DFT results

compound & space group & method & result \\
\hline
Ac$_{2}$MnTcO$_{6}$ & Fm-3m & r2SCAN+U & density 8.73 g/cm³ \\
CsKTa2S6 & P3m1 & r2SCAN+rVV10 & density 4.59 g/cm³; cohesive energy 4.99 eV/atom \\
FeZrF$_{6}$ & C2/m & r2SCAN meta-GGA & volume 16.1 Å³ per atom \\
MgScV2O6 & P1 & r2SCAN+U & largest atomic moment 1.43 μB; lead of parallel spins over the best other order 6 meV per magnetic atom \\